DFT results

Al2MnV (P4/mmm), +3% biaxial strain in the (001) plane by r2SCAN (remark: doubtful) → orbital moment of the most magnetic element 0.019 μB, energy relative to the unstrained cell 17.14 meV/atom, mean in-plane stress, positive in tension 5.587 GPa
Ga2Pt4FeMn (P4/mmm) by HISS → magnetic moment 1.02 μB per atom
In4P2BiSb (Pmm2), -1.5% uniaxial strain along [100] by r2SCAN → energy relative to the unstrained cell 1.597 meV/atom, uniaxial stress, positive in tension -1.093 GPa
Ba2ZnO3 (Immm), +1% uniaxial strain along [100] by HSE06 → electron effective mass 0.62 electron masses